DFT results

When Cd4MgBeS2Se4 (Cm, #8) is calculated with PBEsol, the mean electron effective mass is 0.12 electron masses.